Simulation summary

## Cu1 In4 Pd1 (space group I422), (100) facet, film thickness 6.6 Å
DFT-HSE06 results
remark: doubtful: it includes the strain energy of another functional's geometry
surface energy σ: 0.74 J/m²

## La1 O2 (space group C2/m), (010) facet, film thickness 4.1 Å
DFT-HSE06 results
surface energy σ: 0.88 J/m²